La2ScGaO6 (space group Fm-3m, cubic) was studied in r²SCAN, where its calculated smallest direct gap equals 3.670 eV.